Calculated properties

optB86b-vdW run on a 4-layer stack of GaSe in AbbA BccB CaaC AccA stacking, sites lettered from the bottom, anions in capitals (remark: not checked against measurements; sensitive to the choice of valence shells) finished: separation of the closest atomic planes of layers 1 and 2 (numbered bottom to top) = 3.212 Å, separation of the closest atomic planes of layers 2 and 3 (numbered bottom to top) = 3.208 Å, separation of the closest atomic planes of layers 3 and 4 (numbered bottom to top) = 3.244 Å
DFT (LDA) run on a 6-layer stack of WS2 in AbA BcB CaC BcB CaC AbA stacking, sites lettered from the bottom, anions in capitals (remark: not checked against measurements) finished: separation of the closest atomic planes of layers 1 and 2 (numbered bottom to top) = 2.934 Å, separation of the closest atomic planes of layers 2 and 3 (numbered bottom to top) = 2.940 Å, separation of the closest atomic planes of layers 3 and 4 (numbered bottom to top) = 2.944 Å, separation of the closest atomic planes of layers 4 and 5 (numbered bottom to top) = 2.942 Å, separation of the closest atomic planes of layers 5 and 6 (numbered bottom to top) = 2.934 Å